First-principles data

When InBePO4 in Pna21, No. 33 is calculated with r²SCAN+rVV10, the magnetic moment is 0.00 μB/atom.

We ran r²SCAN+rVV10 on α-Hg2MoO4 in C2/c and found that its largest principal effective mass of holes is 4.22 m₀, its vertical energy spacing from the valence band edge to the next band below is 0.82 eV, its smallest vertical gap to the next band up among states near the conduction band edge is 0.44 eV, its minimum VB1–VB2 splitting over states near the VBM is 0.58 eV, its abs(E_c↑ − E_c↓) is 0.00 eV and its depth of the highest opposite-spin valence state below the valence band maximum is 0.00 eV.

When SnKSeCl in Pmn21, No. 31 is calculated with r²SCAN+rVV10, the smallest vertical gap to the next band up among states near the conduction band edge is 0.50 eV, the minimum VB1–VB2 splitting over states near the VBM is 0.43 eV, the abs(E_c↑ − E_c↓) is 0.00 eV, the depth of the highest opposite-spin valence state below the valence band maximum is 0.00 eV and the larger of the average electron and hole effective masses is 0.27 m₀.

We ran Boltzmann equation in PET-MAD, on a structure that the potential relaxed and DFT didn't on NaNbB2O6 in R-3 (temperature: 300, grain: 20) and found that its proportion of lattice thermal conductivity due to interband phonon tunnelling at 300 K (Boltzmann transport, machine-learned interatomic potential) is 6 %, its Γ_4ph/Γ_total of heat-carrying modes (300 K, BTE, ML potential) is 13 %, its thermal-conductivity-weighted median phonon mean free path at 300 K from the BTE with a machine-learning interatomic potential is 18.3 nm and its mean phonon thermal conductivity κ_ph at 300 K and 20 nm grain size from the Boltzmann transport equation with a machine-learned interatomic potential is 2.9 W/mK.

When AlLiGe in P4/nmm, No. 129 is calculated with PBEsol, the crystallographic density D_x is 3.29 g/cm^3 and the total DOS at the Fermi energy is 0.19 per eV per atom.

When Ca2CdP2 in Cmc21 is calculated with r²SCAN, the electron effective mass for density of states calculations is 0.76 m₀, the smallest principal value of the conduction-band effective mass tensor is 0.20 m₀, the effective electron mass m_n* in the direction of largest mass is 1.37 m₀, the energy separation to the next conduction band at the CBM is 1.03 eV, the m*_DOS,h is 0.63 m₀ and the smallest principal effective mass of holes is 0.24 m₀.

When MnCl3 in Cc, No. 9 is calculated with r²SCAN+rVV10, the crystallographic density D_x is 3.02 g/cm^3, the E_hull (compound itself excluded from the hull) is 36 meV/atom and the atomisation energy per atom is 3.23 eV atom⁻¹.

When ULi3O4 in I4/mmm, No. 139 is calculated with derived from r²SCAN and from harmonic phonons (PBEsol), the ρc_v (PBEsol, harmonic, 298 K) is 3.23 MJ/(m³·K).

When Cs3S4I9 in P2 is calculated with r²SCAN+rVV10, the magnetic moment is 0.00 μB/atom.

We ran HSE06 on TiCaOF4 in P21/c, No. 14 and found that its calculated VBM–CBM gap is 5.71 eV.

We ran r²SCAN on Heusler AlTiCo2 in Fm-3m, No. 225 and found that its V/N is 12.3 Å³/atom.

We ran r²SCAN+rVV10 on NbKSeBr4 in C2, No. 5 and found that its potential well depth ΔE of the polar state is 56.7 meV/atom and its energy barrier for polarization reversal is 56.7 meV/atom.

When HfBa3Sb2O9 in Cm, No. 8 (no spin) is calculated with r²SCAN, the V/N is 15.1 Å³/atom.

When YRhSi2 in Immm is calculated with r²SCAN, the magnetic moment is 0.00 μB/atom.

When GaLaN2 in I-42d, No. 122 is calculated with r²SCAN, the largest principal effective mass of holes is 3.13 m₀, the vertical energy spacing from the valence band edge to the next band below is 0.59 eV, the smallest vertical gap to the next band up among states near the conduction band edge is 0.85 eV and the minimum VB1–VB2 splitting over states near the VBM is 0.42 eV.

We ran HSE06 on Cs2Te2O5 in Amm2, No. 38 and found that its magnetic moment is 0.00 μB/atom.